formula  case  theory  remark  result
CCHCH₂CC(ads) on Ru(0001)  -  optB88-vdW//rev-vdW-DF2  the same calculation in rev-vdW-DF2 missed its lab check  formation energy (against CH4(g) and H2(g)) 4.83 eV
SiHCH₃* on TiSi₂(131) (C54 phase, Si/Ti termination, cell with a < b < c)  -  rev-vdW-DF2  this method missed its lab check  formation energy (against CH4(g), SiH4(g) and H2(g)) -1.11 eV
BHN(C(CH₃)(NCH₃))(CH₃)/Cu(111)  -  RPBE//rev-vdW-DF2  the same calculation in rev-vdW-DF2 missed its lab check  formation energy (against BH3(g), NH3(g), CH4(g) and H2(g)) 4.78 eV
atomic Rh adsorbed on Rh(111) precovered with 4.0 I per nm²  1.01 nm² cell  r2SCAN+rVV10//rev-vdW-DF2  the same calculation in rev-vdW-DF2 missed its lab check on clean surfaces; the slab's lower magnetic state isn't used  formation energy (against Rh(s)) 1.28 eV; change in adsorption energy from the clean surface (positive if weaker) -0.34 eV
N_O in a-InGaZnO₄  O position, pre-defect bond distances (Å): 1.97 (Zn), 2.01 (Ga), 2.11 (In), 2.54 (In), EC − EF = 0, ref. ½N₂ and ½O₂  HISS  a learned potential made the glass; not checked against measurements, and a related check on crystals missed; one site in one model  formation energy (charge +1) 6.36 eV; formation energy (charge -1) 3.95 eV
Al-terminated γ-TiAl(110) surface with adsorbed Al(N(CH₃)₂)(C₂H₅)  -  RPBE//rev-vdW-DF2  the same calculation in rev-vdW-DF2 missed its lab check  formation energy (against Al(s), CH4(g), NH3(g) and H2(g)) 2.73 eV
OH–NiSi(010) adsorption system (nickel/silicon surface termination, Miller indices in the b < a < c setting)  -  r2SCAN+rVV10//rev-vdW-DF2  the same calculation in rev-vdW-DF2 missed its lab check  formation energy (against H2O(g) and H2(g)) -1.39 eV
O interstitial in 2:1:2 (In:Ga:Zn) amorphous In-Ga-Zn oxide  site average, EF at the conduction-band edge, referenced to ½O₂  HSE06 (relaxed in HSE06)  a learned potential made the glass; not checked against measurements, and a related check on crystals missed  formation energy (charge 0) 0.88 eV; formation energy (charge -1) 0.58 eV; formation energy (charge -2) -0.62 eV
CH₂CCHC(CH₂)O on the Sc/Si-terminated ScSi(010) surface (c < a < b setting)  -  r2SCAN+rVV10//rev-vdW-DF2  the same calculation in rev-vdW-DF2 missed its lab check  formation energy (against CH4(g), H2O(g) and H2(g)) 4.69 eV
cyclo[CH(Si)CHCHCHCH] adsorbed on Si-terminated ZrSi2(021) (axes c < a < b)  -  r2SCAN+rVV10//rev-vdW-DF2  the same calculation in rev-vdW-DF2 missed its lab check  formation energy (against SiH4(g), CH4(g) and H2(g)) 5.51 eV
CFC(O)O(ads) on Ir(111)  -  optB88-vdW//rev-vdW-DF2  the same calculation in rev-vdW-DF2 missed its lab check  formation energy (against H2O(g), CH4(g), HF(g) and H2(g)) 3.57 eV
MoO₂(HCl)N adsorbate on the mixed molybdenum/nitrogen termination of beta-Mo₂N(001)  -  optB88-vdW//rev-vdW-DF2  the same calculation in rev-vdW-DF2 missed its lab check; some starts fell apart, so it may be short-lived  formation energy (against Mo(s), HCl(g), NH3(g), H2O(g) and H2(g)) -2.65 eV
SiH2 adsorbed on Si-terminated IrSi(011) (axes b < a < c)  -  optB88-vdW//rev-vdW-DF2  the same calculation in rev-vdW-DF2 missed its lab check; some starts fell apart, so it may be short-lived  formation energy (against SiH4(g) and H2(g)) -1.22 eV
F on O's site in amorphous In-Ga-Zn oxide (In:Ga:Zn = 3:2:1)  at an O site originally bonded to Ga at 1.88 Å, Ga at 1.89 Å, In at 2.25 Å, In at 2.29 Å, Fermi level at the conduction band minimum, against ½F2 and ½O2  HSE06 (relaxed in HSE06)  a learned potential made the glass; not checked against measurements; one site in one model  formation energy (charge +1) -0.42 eV
Ta((CH3)3CN)(N(CH3)2) adsorbed on Al-terminated Al3Ta(110)  -  optB88-vdW//rev-vdW-DF2  the same calculation in rev-vdW-DF2 missed its lab check  formation energy (against Ta(s), CH4(g), NH3(g) and H2(g)) 2.69 eV
HCO on the mixed aluminum/nickel-terminated NiAl (110) surface  -  rev-vdW-DF2  this method missed its lab check  formation energy (against CH4(g), H2O(g) and H2(g)) 1.67 eV
SiI on Si-terminated tetragonal MoSi₂(112) at an initial Si adatom coverage of 7.3 × 10¹⁴ cm⁻²  A = 1.24 nm²  optB88-vdW//rev-vdW-DF2  the same calculation in rev-vdW-DF2 missed its lab check on clean surfaces; the surface itself rearranges; the layer rearranges into a lower form than its reference; an adsorbed state may be short-lived; the search may have missed a lower arrangement of the layer  formation energy (against SiH4(g), HI(g) and H2(g)) -0.97 eV; change in adsorption energy from the clean surface (positive if weaker) 0.13 eV
O interstitial in amorphous Ga-Zn-O (Ga:Zn = 5:1)  at a site where it rests at charge 0 as a peroxide ion, with O bonded to Ga at 1.82 Å, and O bonded to Zn at 1.92 Å, Ga at 1.92 Å, Fermi level at the conduction band minimum, against ½O2  HSE06 (relaxed in HSE06)  a learned potential made the glass; not checked against measurements, and a related check on crystals missed; one site in one model  formation energy (charge 0) 1.39 eV; formation energy (charge -1) -0.24 eV; formation energy (charge -2) -2.14 eV
CH₃NH(ads) on Mo(321)  -  rev-vdW-DF2  this method missed its lab check  formation energy (against CH4(g), NH3(g) and H2(g)) -0.81 eV
substitutional Cl at the O site in a-InGaZnO with In:Ga:Zn = 5:1:6  O site originally coordinated by Ga (1.84 Å) and two In (2.06, 2.16 Å), EF at the CBM, referenced to ½Cl₂ and ½O₂  HSE06 (relaxed in HSE06)  a learned potential made the glass; not checked against measurements; one site in one model; the ion has left its site, so it's more like an interstitial near a neutral vacancy  formation energy (charge -1) 3.06 eV
Sc(acac)2 adsorbed on Al/Sc-terminated Al3Sc(111)  acac: acetylacetonate  RPBE//rev-vdW-DF2  the same calculation in rev-vdW-DF2 missed its lab check  formation energy (against Sc(s), CH4(g), H2O(g) and H2(g)) 8.87 eV
substitutional N at the O site in a-InGaZnO with In:Ga:Zn = 1:1:4  O site originally coordinated by Ga (1.83 Å), Zn (1.98 Å) and In (2.05 Å), EF at the CBM, referenced to ½N₂ and ½O₂  r2SCAN  a learned potential made the glass; not checked against measurements, and a related check on crystals missed; a single hole may be bound too weakly; one site in one model  formation energy (charge 0) 4.70 eV
an O vacancy near the interface of SiO2 on Si0.75Ge0.25(001) strained to Si  1.8 Å into the amorphous SiO2 from interface 1, at a site bonded to 2 Si, Fermi level at the VBM of Si0.75Ge0.25, against O2 molecules  HSE06  one site in one model; not checked against measurements  formation energy (charge 0) 5.16 eV
CH₃CCHC(ads) on Ni(111)  -  optB88-vdW//rev-vdW-DF2  the same calculation in rev-vdW-DF2 missed its lab check  formation energy (against CH4(g) and H2(g)) 4.19 eV
self-trapped holes (a peroxide at charge +2) in amorphous In-Ga-Zn oxide (In:Ga:Zn = 10:1:1)  on atoms within a few Å of an O site at the top of the valence band, originally bonded to Zn at 1.99 Å, In at 2.00 Å, In at 2.05 Å, Fermi level at the conduction band minimum, against the perfect film  HSE06 (relaxed in HSE06)  a learned potential made the glass; not checked against measurements, and a related check on crystals missed; one site in one model; a lower form of another sort isn't counted  formation energy (charge +1) 1.61 eV
interstitial N₂ molecule in amorphous In-Ga-Zn oxide (In:Ga:Zn = 3:1:1)  at the edge of a void, where it stays intact as N₂ at net charge 0, one N attached to In at 2.62 Å and the other with no metal neighbor, electron chemical potential at the CBM, N₂ gas reservoir  HSE06  a learned potential made the glass; not checked against measurements; without dispersion; one site in one model  formation energy (charge 0) 1.44 eV
Hf(NH₂)(HI)I₃ on the mixed hafnium/nitrogen-terminated HfN (100) surface  -  rev-vdW-DF2  this method missed its lab check; the program warned about an electronic state  formation energy (against Hf(s), HI(g), NH3(g) and H2(g)) -9.44 eV
IrCp(CO) adsorbed on Al/Ir-terminated IrAl(110)  -  r2SCAN+rVV10//rev-vdW-DF2  the same calculation in rev-vdW-DF2 missed its lab check  formation energy (against Ir(s), CH4(g), H2O(g) and H2(g)) 7.01 eV
interstitial N₂ molecule in amorphous In-Ga-Zn oxide (In:Ga:Zn = 1:4:1)  site next to a void, relaxing at q = 0 to an N₂ molecule with no N–metal bonds, Fermi level at the CBM, referenced to gas-phase N₂  HSE06  a learned potential made the glass; not checked against measurements; without dispersion; one site in one model  formation energy (charge 0) 0.72 eV
O vacancy near the interface of Hf₀.₅Zr₀.₅O₂ on SiO₂ on Si(001)  0.1 Å into the amorphous Hf0.5Zr0.5O2 from interface 3, the second interface of SiO2 with Hf0.5Zr0.5O2, at a site bonded to 1 Si + 1 Zr, Fermi level at the VBM of Si, against O2 molecules  HSE06  one site in one model; a lower structure may be missing; not checked against measurements  formation energy (charge +2) 6.13 eV
N_O in amorphous In-Zn oxide (In:Zn = 1:5)  O site originally coordinated by two Zn (2.00, 2.11 Å) and two In (2.15, 2.21 Å), Fermi level at the CBM, relative to ½N₂ and ½O₂  r2SCAN  a learned potential made the glass; not checked against measurements, and a related check on crystals missed; one site in one model  formation energy (charge +1) 4.88 eV; formation energy (charge -1) 4.45 eV
BBB adsorbed on Si-terminated CoSi2(111)  -  optB88-vdW//rev-vdW-DF2  the same calculation in rev-vdW-DF2 missed its lab check; a pose that displaces a surface atom is lower  formation energy (against BH3(g) and H2(g)) -0.69 eV